A neutral Rh antisite on the Cu site (site 2 of 3) in Cu5Rh3 [#166] (Cu-rich environment, 32 atoms per supercell) was studied in SevenNet-l3i5 (machine-learned potential), where its defect formation energy equals -0.04 eV.
Within HSE12, MgO5TiZr [#8] is found to have a calculated widest gap near the Fermi level of 5.245 eV and a calculated gap between filled and empty levels of 5.245 eV.
A sheet of NbSe2IBr [P-1] (1 layer) was studied in MACE-MPA-0+D3(BJ) (machine-learned potential), where its energy of formation equals -0.75 eV per atom.
Within PET-OMAD-S (machine-learned potential), CdKNaS4Sn [#5] is found to have a volume of 26.4 Å³ per atom.
The (110) surface of RaSrCdSb2 [Cmc21] (9.4 Å film) was studied in HSE, where its surface energy equals 0.66 J/m².
The (010) surface plane of Au2Bi2Sn [#11] (8.6 Å thick layer) was studied in HSE (remark: doubtful: it includes the strain energy of another functional's geometry), where its surface energy equals 0.34 J/m².
Within HSE06+D3, Bi2Po2S [#166] is found to have a volume of 32.4 Å³ per atom.
SrCuScN [P4/nmm] was studied in r²SCAN, where its calculated band gap equals 0.00 eV.
Al3MgPd4 [#229] was studied in r²SCAN, where its density of states within about 0.4 eV of the Fermi level equals 0.332 states/eV per atom, its shear modulus (Hill average) equals 50.05 GPa, its Young's modulus (Hill average) equals 135.6 GPa, its Poisson's ratio (Hill average) equals 0.354, its longitudinal speed of sound in a polycrystal equals 5.399 km/s and its transverse speed of sound in a polycrystal equals 2.565 km/s.
Within optPBE-vdW, AlBr6GaPb [#146] is found to have a calculated band gap of 2.62 eV.
Within HLE16, Hf3S3Se2Te [#146] is found to have a calculated smallest direct gap of 1.401 eV.
Within DFT-LDA, a Re-on-Mn substitution in GaGeMn [#129] (1 of 8 replaced) is found to have a density of states within about 0.4 eV of the Fermi level of 0.602 states/eV per atom, a spin polarisation near the Fermi level of -23.98 %, a net spin moment of the cell of 15.27 μB and a largest spin moment on one atom of 2.338 μB.
The (110) surface plane of Fe3MnNi3Pt [#99] (5.5 Å thick layer) was studied in HSE, where its work function equals 4.50 eV.
Within PET-OMat-S (machine-learned potential), CuRuSr2Zn6 [#12] is found to have an energy of formation of -0.15 eV per atom.
Within HSEsol, the (11-20) surface plane of C4Hf2NbTi [#160] (8.0 Å thick layer) is found to have a density of states within about 0.2 eV of the Fermi level of 0.203 states/eV per atom.
A Cd-on-Ga substitution (4-fold site) in Ba6Ga5N [#167] (1 of 10 replaced) was studied in r²SCAN, where its density of states within about 0.4 eV of the Fermi level equals 0.457 states/eV per atom.